DFT results

## HF-induced Si-Br cleavage in SiH(SiH3)2-Br (halogen-etched Si cluster model, aqueous), 3 further explicit waters, etchant at 1 mol/L, direct path with no adduct
ωB97M-V/SMD//B3LYP-D4 results
remark: this method missed its lab check
electronic energy change on forming the reactant complex from the isolated reactants: -22.2 kJ mol⁻¹
electronic energy of the transition state relative to the separated reactants (Si-F forms, Si-Br breaks and 2 H transfers): -18.2 kJ/mol
Eel(product complex) − Eel(separated reactants): -75.1 kJ mol⁻¹

## the aqueous oxidation of the Si-Si bond of SiH2(OH)-SiF3 (a cluster model of silicon) by H2O2, 3 further explicit waters, etchant at 1 mol/L, multistep oxidation
ωB97M-V/SMD//B3LYP-D4 results
remark: this method missed its lab check
electronic energy change on forming the reactant complex from the isolated reactants: -41.0 kJ mol⁻¹
electronic energy change from the isolated reactants to the first TS (silicon–oxygen bond formation and hydrogen transfer): -27.3 kJ mol⁻¹
electronic energy of the intermediate relative to the separated reactants (with the bond whole): -40.7 kJ/mol
electronic energy of the second transition state relative to the separated reactants (Si-O forms, Si-Si breaks, O-O breaks and H transfer): -10.3 kJ/mol
Eel(product complex) − Eel(separated reactants): -629.3 kJ mol⁻¹

## the aqueous cleavage of the Si-C bond of Si(OSiH3)3-CH3 (a cluster model of a low-k organosilicate) by F⁻, 3 further explicit waters, etchant at 1 mol/L, associative path
ωB97M-V/SMD//B3LYP-D4 results
remark: this method missed its lab check
electronic energy change on forming the reactant complex from the isolated reactants: -29.3 kJ mol⁻¹
Eel(TS1, Si-F formation) − Eel(separated reactants): -23.8 kJ mol⁻¹
adduct-intermediate electronic energy measured from the reactants at infinite separation: -35.2 kJ mol⁻¹
electronic energy of the second transition state relative to the separated reactants (Si-O forms, Si-C breaks and H transfer): 107.4 kJ/mol
Eel(product complex) − Eel(separated reactants): -135.9 kJ mol⁻¹

## the aqueous cleavage of the Si-Si bond of SiH-Si across the dimer of a nine-atom cage cut from Si(100) and capped with H (a cluster model of silicon) by HF, 3 further explicit waters, etchant at 1 mol/L, direct path with no adduct
ωB97M-V/SMD//B3LYP-D4 results
remark: this method missed its lab check
electronic energy change on forming the reactant complex from the isolated reactants: -22.6 kJ mol⁻¹
relative electronic energy of the bond-cleaved intermediate with a new group on the central atom (separated reactants as zero): 43.5 kJ mol⁻¹
electronic energy of the hydrogen-transfer transition state (TS2) referenced to the infinitely separated reactants: 48.3 kJ mol⁻¹
Eel(product complex) − Eel(separated reactants): -86.3 kJ mol⁻¹

## the aqueous cleavage of the Ge-O bond of Ge(GeH3)3-OH (a cluster model of germanium) by HF with H3O⁺, 3 further explicit waters, etchant at 1 mol/L, its parts already together, associative path
ωB97M-V/SMD//B3LYP-D4 results
remark: this method missed its lab check
electronic energy change on forming the reactant complex from the isolated reactants: -63.1 kJ mol⁻¹
electronic energy change from the isolated reactants to the first TS (germanium–fluorine bond formation and hydrogen transfer): -53.3 kJ mol⁻¹
adduct-intermediate electronic energy measured from the reactants at infinite separation: -60.5 kJ mol⁻¹
ΔE(TS2, Ge–O cleavage + H transfer) vs. separated reactants: -56.9 kJ mol⁻¹
Eel(product complex) − Eel(separated reactants): -73.0 kJ mol⁻¹

## wet-chemical oxidation of the germanium–silicon bond in GeH2(SiH3)–SiH3 (SiGe cluster model) by aqueous peracetic acid, 3 further explicit waters, etchant at 1 mol/L, one-step oxidation
ωB97M-V/SMD//B3LYP-D4 results
remark: this method missed its lab check
electronic energy change on forming the reactant complex from the isolated reactants: -29.5 kJ mol⁻¹
electronic energy of the transition state relative to the separated reactants (Ge-O forms, Si-O forms, Ge-Si breaks, O-O breaks and 2 H transfers): 61.3 kJ/mol
Eel(product complex) − Eel(separated reactants): -461.3 kJ mol⁻¹

## aqueous cleavage of the Si-O bond of Si(OH)2-O in the ring Si(OH)2O(SiH2O)3 (a cluster model of SiO2) by water (helped by H3PO4), 3 further explicit waters, etchant at 1 mol/L, associative path
ωB97M-V/SMD//B3LYP-D4 results
remark: this method missed its lab check
electronic energy change on forming the reactant complex from the isolated reactants: -47.8 kJ mol⁻¹
electronic energy change from the isolated reactants to the first TS (silicon–oxygen bond formation and hydrogen transfer): 6.7 kJ mol⁻¹
Eel(INT1, adduct) − Eel(separated reactants): 6.5 kJ mol⁻¹
electronic energy of the hydrogen-transfer transition state (TS2) referenced to the infinitely separated reactants: 15.7 kJ mol⁻¹
INT2 (adduct) electronic energy relative to infinitely separated reactants: 13.8 kJ mol⁻¹
ΔE(TS3, Si–O cleavage) relative to isolated reactants: 14.6 kJ mol⁻¹

## Si-H bond cleavage in SiH(GeH3)2-H (SiGe cluster model) by aqueous HF2⁻, 3 further explicit waters, etchant at 1 mol/L, associative path
ωB97M-V/SMD//B3LYP-D4 results
remark: this method missed its lab check
electronic energy change on forming the reactant complex from the isolated reactants: -23.6 kJ mol⁻¹
Eel(TS1, Si-F formation) − Eel(separated reactants): 2.4 kJ mol⁻¹
adduct-intermediate electronic energy measured from the reactants at infinite separation: 0.8 kJ mol⁻¹
ΔEel(TS2, Si–H cleavage + H transfer) vs. separated reactants: 29.5 kJ mol⁻¹
Eel(product complex) − Eel(separated reactants): -84.0 kJ mol⁻¹

## Si–O bond-breaking reaction of Si(OH)2F-OSiH3 (SiO2 cluster model) in water with NH2OH as the O-nucleophile, 3 further explicit waters, etchant at 1 mol/L, associative path
ωB97M-V/SMD//B3LYP-D4 results
remark: this method missed its lab check
electronic energy change on forming the reactant complex from the isolated reactants: -46.5 kJ mol⁻¹
Eel(TS1, Si-O formation) − Eel(separated reactants): -26.6 kJ mol⁻¹
Eel(INT1, adduct) − Eel(separated reactants): -57.6 kJ mol⁻¹
electronic energy of the hydrogen-transfer transition state (TS2) referenced to the infinitely separated reactants: 6.5 kJ mol⁻¹
INT2 (adduct) electronic energy relative to infinitely separated reactants: 1.6 kJ mol⁻¹
ΔE(TS3, Si–O cleavage) relative to isolated reactants: 6.9 kJ mol⁻¹

## Si–N bond cleavage in the silicon nitride cluster model Si(OH)3-N(SiH3)2 by HF with HCl in aqueous solution, 3 further explicit waters, etchant at 1 mol/L, its parts already together, associative path
ωB97M-V/SMD//B3LYP-D4 results
remark: this method missed its lab check
electronic energy change on forming the reactant complex from the isolated reactants: -49.4 kJ mol⁻¹
electronic energy change from the isolated reactants to the first TS (silicon–fluorine bond formation and hydrogen transfer): -23.1 kJ mol⁻¹
adduct-intermediate electronic energy measured from the reactants at infinite separation: -89.9 kJ mol⁻¹
electronic energy of TS2 (Si-N bond cleavage) relative to the separated reactants: -84.4 kJ mol⁻¹
Eel(product complex) − Eel(separated reactants): -113.8 kJ mol⁻¹

## Si–C bond cleavage in the SiC or SiCO cluster model Si(OH)3-CH2SiH3 by F⁻ in aqueous solution, 1 further explicit water, etchant at 1 mol/L, associative path
ωB97M-V/SMD//B3LYP-D4 results
remark: this method missed its lab check; with so few waters the separated reactants lie too high, so the etchant seems too reactive
electronic energy change on forming the reactant complex from the isolated reactants: -60.4 kJ mol⁻¹
Eel(TS1, Si-F formation) − Eel(separated reactants): -40.7 kJ mol⁻¹
adduct-intermediate electronic energy measured from the reactants at infinite separation: -51.5 kJ mol⁻¹
ΔE(TS2, Si–C cleavage + H transfer) vs. separated reactants: 51.5 kJ mol⁻¹
Eel(product complex) − Eel(separated reactants): -120.7 kJ mol⁻¹

## breaking of the Si-O bond in a cluster model of SiO2, Si(OH)3-OSiH3, on reaction with F⁻ in the aqueous phase, 3 further explicit waters, etchant at 1 mol/L, associative path
ωB97M-V/SMD//B3LYP-D4 results
remark: this method missed its lab check
electronic energy change on forming the reactant complex from the isolated reactants: -64.6 kJ mol⁻¹
Eel(TS1, Si-F formation) − Eel(separated reactants): -46.9 kJ mol⁻¹
adduct-intermediate electronic energy measured from the reactants at infinite separation: -61.7 kJ mol⁻¹
electronic energy of TS2 (Si-O bond cleavage) relative to the separated reactants: -22.7 kJ mol⁻¹
Eel(product complex) − Eel(separated reactants): -45.0 kJ mol⁻¹